Simulation summary

At the HSE06-D3(BJ)//r2SCAN+rVV10 with a ωB97M-V cluster correction level, the etch step (*O)2SiF(OH) + HF(g) → (*O)2SiF2 + H2O(g) (HF replacing OH) on α-quartz SiO2(0001) with 9.7 geminal silanols per nm² (1.44 nm² cell) (remark: not checked against measurements) shows an E_ads = E(surface + reactant) − E(surface) − E(reactant) of -0.49 eV, an energy of reaction for infinitely separated reactants and products of 0.11 eV, a reaction energy from separated reactants to adsorbed products of -0.14 eV and an E_des of the gaseous product of 0.25 eV.
At the rev-vdW-DF2 level, adsorbed atomic C on Si-terminated Mo₃Si(110) shows a net adsorbate charge (Bader partitioning of the electron density) of -1.45 e, a work function change upon adsorption at one adsorbate per 1.35 nm² of 0.06 eV and a highest harmonic wavenumber of the adsorbate of 622 cm⁻¹.
At the PBE0-D3(BJ) on r2SCAN+rVV10 geometries level, the reaction Si-H + CH3OH → Si-OCH3 + H2 of one molecule with one Si-H bond in amorphous hydrogenated silicon nitride (SiN:H) with 20 atomic percent hydrogen (simulation cell Si₄₄N₆₂H₂₆) (3 typical bonds, averaged) (remark: the same calculation in r2SCAN+rVV10 missed its lab check on reaction energies; the glass is a bond-switching model) shows a reaction energy E_rxn (w.r.t. the isolated molecule and bare glass, by-product outgassed, negative if downhill) of -0.55 eV.
At the DFT-HSE06 level, a vanadium-substituted Mo site in free-standing monolayer 2H-MoTe₂ shows a q at EF = E_VBM + Eg/2 of -1 e, an upper limit of the stable charge-state range of 0.00 e and a most negative thermodynamically stable charge of -1 e.
According to PBEsol on r2SCAN geometries, Pb on Rh's site at the intrinsic stacking fault on (111) in Rh [Fm-3m] (remark: not checked against measurements) has a ΔE_seg (site adjacent to the fault plane, nearest position, negative = segregation favored) of -0.094 eV.
According to DFT-r2SCAN, an In atom (neighbours O at 2.10, 2.11, 2.11, 2.20 and 2.35 Å; nearest metal In at 3.08 Å; 2.36 Å from the defect) at an O vacancy (charge +1; the missing O was bonded to 1 In, 1 Ga and 2 Zn; nearest metals Ga at 1.7 Å, Zn at 2.3 Å, In at 2.4 Å, Zn at 2.5 Å and Zn at 3.3 Å) in a-InGaZnO (In:Ga:Zn = 4:1:1) (remark: not checked against measurements; a learned potential made the glass; it may ionize in a larger cell; this method's Ga and In couplings were 30 to 70% too small in two measured radicals; the isotropic part lacks core polarization; this form is never the stable one in HSE06) has an A_iso(¹¹⁵In) of 418 MHz, a ¹¹⁵In A-tensor principal value (smallest by absolute value) of 394 MHz, a ¹¹⁵In HFCC (intermediate-magnitude principal component) of 395 MHz and a principal ¹¹⁵In hyperfine coupling constant of greatest magnitude of 464 MHz.
At the harmonic transition-state theory on r2SCAN+rVV10//rev-vdW-DF2 level, the surface reaction CH₃CH₂OH(ads) + N(CH₃)₂(ads) → HN(CH₃)₂(ads) + CH₃CH₂O(ads) on Mo(110) (remark: the same calculation in rev-vdW-DF2 missed its lab check on barriers) shows a log10 of the forward rate constant in site⁻¹ s⁻¹ at 200 °C and unit coverages of 7.6, a log10 of the forward rate constant in site⁻¹ s⁻¹ at 300 °C and unit coverages of 8.5, a log10 of the forward rate constant in site⁻¹ s⁻¹ at 400 °C and unit coverages of 9.1 and a log10 of the site-normalized backward rate constant in s⁻¹ at unit coverages, 300 °C of 1.2.
At the scalar-relativistic r2SCAN level, a two-atom system of uncharged Mg and Fe in free space (lowest electronic state identified) shows an energy spacing of the two most stable electronic configurations identified at an interatomic distance of 0.9 Å of 0.76 eV, an energy spacing of the two most stable electronic configurations identified at an interatomic distance of 1 Å of 0.02 eV, an energy spacing of the two most stable electronic configurations identified at an interatomic distance of 1.1 Å of 0.56 eV, an energy spacing of the two most stable electronic configurations identified at an interatomic distance of 1.3 Å of 0.61 eV, an energy spacing of the two most stable electronic configurations identified at an interatomic distance of 1.4 Å of 0.28 eV and an energy spacing of the two most stable electronic configurations identified at an interatomic distance of 1.6 Å of 0.27 eV.
At the HSE06 + one-dimensional multiphonon theory level, V_As in zinc-blende gallium arsenide (overall spin moment 1 μB when the defect charge is 0, 0 μB when it is -1) (remark: one charge is never the lowest (negative U); one vibration describes it poorly; such values missed their lab check badly, and real capture can be far faster) shows a σn (direct multiphonon, 300 K, q = 0) of 4.7e-14 cm², a σn (direct multiphonon, 150 K, q = 0) of 9.3e-14 cm², a σn (direct multiphonon, 450 K, q = 0) of 3.1e-14 cm², a Cn (300 K, direct multiphonon capture, defect charge q = 0 before capture) of 2.2e-06 cm³/s and an Ea of the electron capture cross section around 300 K, defect initially in charge state 0 of -0.03 eV.
At the DFT-r2SCAN level, Mg on Ti's site in anatase TiO2 [I41/amd] (remark: this charge state isn't settled) shows a nearest-neighbour Mg–O distance, charge state +2 of 1.91 Å, a Mg off-site displacement, q = +2 of 0.16 Å, a nearest-neighbour Mg–O distance, charge state +1 of 1.88 Å and a Mg off-site displacement, q = +1 of 0.46 Å.
At the DFT-r2SCAN level, the N_O defect in a-In-Ga-Zn-O with a cation ratio of In:Ga:Zn = 1:1:2 (charge +1, as N bonded to an O, with O bonded to Ga at 1.92 Å, Zn at 2.20 Å, and N bonded to Zn at 1.95 Å, In at 2.16 Å, In at 2.20 Å) (remark: a learned potential made the glass) shows a length of the O–N bond of 1.506 Å, a highest harmonic LVM wavenumber of the defect in a rigid host of 798 cm⁻¹, a net atomic charge of that O from Bader analysis of -0.88 e and a net atomic charge of that N from Bader analysis of -0.85 e.
At the LC-ωPBE-D3(BJ)/SMD//B3LYP-D4 with no outer waters and a literature proton hydration energy level, the aqueous half-reaction [WO2(OH)2(H2O)2] + e⁻ ⇌ [WO(OH)4(H2O)]⁻ (remark: the same calculation in ωB97M-V/SMD missed its lab check; the method's mean absolute error on like measurements is 0.44 V) shows an E⁰ vs. standard hydrogen electrode of -0.69 V.